First-principles data

Q: What does GFN1-xTB (tight binding) give for a sheet of NbWS4 (+1.2% biaxial strain in its plane)?
A: The near-Fermi-level density of states (DOS, window half-width ≈ 0.2 eV) is 0.850 states/eV per atom, the energy relative to the unstrained structure is 3.175 meV/atom and the average in-plane stress (tensile positive) is 1.137 N/m.

Task: estimate the MACE-MPA-0+D3(BJ) (machine-learned potential) result for Mo2Se3Te in P3m1 (-1.5% uniaxial strain along [11-20]).
Answer: energy relative to the unstrained structure 2.120 meV/atom and σ (uniaxial, tension positive) -2.169 GPa

Task: estimate the PET-OMat-S (machine-learned potential) result for Ti4CN3 in C2/m.
Answer: lowest optical phonon frequency at Γ (imaginary shown as negative) 193.9 cm⁻¹

Task: estimate the mBJ+SOC result for CdZnTe2 in P-4m2.
Answer: calculated electronic band gap 1.64 eV

Q: What does PBEsol give for TaOSe in Cmmm?
A: The calculated electronic band gap is 0.00 eV.

Task: estimate the TPSS result for CaTiO3 in Cmcm (remark: doubtful: it includes the strain energy of another functional's geometry).
Answer: enthalpy of formation -3.21 eV atom⁻¹
Measurements on CaTiO3 (Pnma) find a formation enthalpy of -1660.6 kJ/mol (298 K).

Q: What does r2SCAN+D3(BJ) give for RuO4 in C2/c (at 4 GPa)?
A: The a-axis lattice constant is 8.743 Å, the cell parameter along the b axis is 4.087 Å, the unit-cell parameter c is 7.890 Å, the mass per unit volume is 4.354 g cm⁻³, the average nearest-neighbor distance is 1.686 Å and the shortest center-to-vertex distance in the O coordination polyhedron is 1.686 Å.
Experiment gives RuO4 (monoclinic, C2/c) at ambient pressure a density of 3.29 g/cm³ (relative density).

Task: estimate the PBE result for Mg2Zr3O8 in P63mc.
Answer: calculated minimum direct band gap 4.120 eV

Task: estimate the PBE+U result for Co2TaNbO8 in C2/m.
Answer: average volume per atom 11.9 Å³/atom

Task: estimate the HSE06 result for an atomically thin sheet of Ge2Se3S (using the Sn2Se3S cell parameters).
Answer: conduction band minimum below the vacuum level 6.01 eV

Task: estimate the SCAN result for C15 ZrV2 in Fd-3m.
Answer: near-Fermi-level density of states (DOS, window half-width ≈ 0.2 eV) 1.919 states/eV per atom

Q: What does rev-vdW-DF2 give for Pb3GeO4 in Cm (at p = 3 GPa)?
A: The a-axis lattice constant is 4.952 Å, the cell parameter along the b axis is 4.862 Å, the unit-cell parameter c is 11.10 Å, the mass per unit volume is 9.429 g cm⁻³ and the average nearest-neighbor distance is 2.127 Å.

Task: estimate the PBE result for CoAg in P63/mmc (AFM, alternating (0001) planes).
Answer: net magnetic moment μ 0.00 μB per atom

Q: What does PBE give for CaSnTi2O6 in Pmm2 (remark: doubtful)?
A: The average electron effective mass is 1.15 m₀.

Q: What does HSE06 give for Hf3ZrSe8 in C2/m (+2% (100) biaxial strain)?
A: The calculated minimum direct band gap is 1.304 eV.

Task: estimate the r2SCAN result for an atomically thin sheet of Ti2S3Se.
Answer: conduction band minimum below the vacuum level 5.85 eV